Formula  Symmetry  Theory  Result
LiNbO3-type zinc metagermanate  -  DFT (PBEsol)  formation energy -1.59 eV per atom
hexagonal TiNbC2  P-6m2, hexagonal  MACE-MPA-0 (machine-learned potential)  elastic constant C44 130.2 GPa; Poisson's ratio (Hill average) 0.317; longitudinal speed of sound in a polycrystal 8.050 km/s; transverse speed of sound in a polycrystal 4.163 km/s; elastic Debye temperature 592.8 K